Calculated properties

r²SCAN gives a neutral N vacancy in ScZrN2 (space group R-3m) a net magnetic moment of the vacancy supercell relative to the pristine supercell of 0.00 μB. rev-vdW-DF2 predicts that trigonal Al2SeS (space group P3m1) has a computed Eg^dir of 0.76 eV. r²SCAN gives tetragonal UFe2Si2 (space group I4/mmm) (no spin) a heat of formation of -0.35 eV/atom. r²SCAN+rVV10 gives trigonal molybdenum sulfoselenide (space group P-3m1) a ρ_calc of 5.87 g/cm^3, an energy relative to competing phases of 16 meV atom⁻¹ and an E_coh of 4.78 eV/atom. r²SCAN predicts that trigonal Sc2Pd3Ga (space group P-3m1) has a magnetic moment of 0.00 Bohr magnetons per atom. r²SCAN, against HSE06's band edges predicts that the point defect Cu_i in orthorhombic TaNbO5 (space group Pnma) has a distance of the deepest charge transition level from the closer band edge of 1.56 eV. r²SCAN gives orthorhombic AcNi2Ge (space group Pnma) a magnetic moment of 0.00 Bohr magnetons per atom. r²SCAN+rVV10, with faces that a learned potential relaxed and DFT didn't predicts that monoclinic Zn3Te2Se (space group Cc) has a formation energy of a 5 nm nanoparticle from MLIP-relaxed slabs (no DFT relaxation) of -0.517 eV/atom. r²SCAN predicts that the (11-2) surface of Mn2Pd3Sn (space group C2/m) has a surface formation energy of 1.34 J/m2. r²SCAN+U+rVV10 gives perovskite gadolinium orthochromite a ρ_calc of 7.70 g/cm^3 and an energy relative to competing phases of -94 meV atom⁻¹. As measured, it has a density of 7.662 g/cm³ (perovskite, from unit-cell volume). r²SCAN+rVV10 predicts that the (310) facet of γ-trititanium pentaoxide (space group C2/c) has a surface formation energy of 1.43 J/m2. r²SCAN gives hexagonal LaPt6Ga4 (space group P-6m2) a heat of formation of -0.87 eV/atom.